the tantalum titanium hafnium silicide TaTiHf4Si4 in P4/m, no. 83 was studied in LDA, where its density of states N(E) averaged over approximately E_F ± 0.4 eV equals 0.637 states/eV per atom. Within TM, Pd6Au2Zn3Cd intermetallic in I4mm, no. 107 is found to have a density of states N(E) averaged over approximately E_F ± 0.4 eV of 0.256 states/eV per atom. Within HSE06, Ti6Ga2BC in C2/m, no. 12 is found to have a density of states N(E) averaged over approximately E_F ± 0.4 eV of 0.446 states/eV per atom, a G_H of 114.2 GPa, an E_Hill of 274.1 GPa, a maximum phonon frequency at Γ (simulation cell) of 657.5 cm⁻¹, an enthalpy of mixing ΔH_mix from the Cmcm end members Ti3GaC and Ti3GaB of -0.760 meV/atom and a ν (Hill average) of 0.200. Ba2Rh2Si5Ge in Amm2, no. 38 was studied in BEEF-vdW, where its density of states N(E) averaged over approximately E_F ± 0.4 eV equals 0.418 states/eV per atom and its enthalpy of mixing ΔH_mix from the I4mm end members BaRhGe3 and BaRhSi3 equals -5.023 meV/atom. Nb10MnRe in I4/mmm was studied in PBEsol+SOC, where its density of states N(E) averaged over approximately E_F ± 0.4 eV equals 0.986 states/eV per atom. CuAgGaBO4 in I-4, no. 82 was studied in PBEsol, where its density of states N(E) averaged over approximately E_F ± 0.4 eV equals 0.456 states/eV per atom and its maximum phonon frequency at Γ (simulation cell) equals 864.8 cm⁻¹. Within LDA, Hf4S2Se5Te in P3m1, no. 156 is found to have a density of states N(E) averaged over approximately E_F ± 0.4 eV of 0.186 states/eV per atom. Within AM05, the titanium silicide TiSi2 in P21/m, no. 11 is found to have a density of states N(E) averaged over approximately E_F ± 0.4 eV of 0.291 states/eV per atom. TaNbPt2 in C2/m was studied in HSE12s, where its density of states N(E) averaged over approximately E_F ± 0.4 eV equals 0.632 states/eV per atom and its enthalpy of mixing ΔH_mix from the Pmma end members NbPt and TaPt equals -8.853 meV/atom. Ti4RuPd intermetallic in P4/mmm, no. 123 was studied in BEEF-vdW, where its density of states N(E) averaged over approximately E_F ± 0.4 eV equals 0.833 states/eV per atom. Within HISS, MgAlB4 in P6/mmm (2 + 2 superlattice) is found to have a density of states N(E) averaged over approximately E_F ± 0.4 eV of 0.091 states/eV per atom. Experimentally, unstrained Mn3CuN (tetragonal, P4/mmm) has an ordered moment of 1.12 μB (for Mn, Mn III site, approximate). Within HSE06, the manganese copper nitride Mn3CuN in P-4m2, no. 115 (at the lattice parameters of Mn3GaN) is found to have a density of states N(E) averaged over approximately E_F ± 0.4 eV of 0.366 states/eV per atom and a largest on-site spin moment of 3.894 Bohr magnetons. MgY2Al in Immm was studied in HSEsol, where its density of states N(E) averaged over approximately E_F ± 0.4 eV equals 0.456 states/eV per atom. Sr2CuO2Se in P4/mmm, no. 123 was studied in r²SCAN+rVV10, where its density of states N(E) averaged over approximately E_F ± 0.4 eV equals 0.210 states/eV per atom. Pb5SnS5Te in P3m1, no. 156 was studied in PBEsol, where its density of states N(E) averaged over approximately E_F ± 0.4 eV equals 0.088 states/eV per atom. Within PBEsol, the hafnium titanium nitride HfTi5N6 in P4/mmm, no. 123 is found to have a density of states N(E) averaged over approximately E_F ± 0.4 eV of 0.388 states/eV per atom.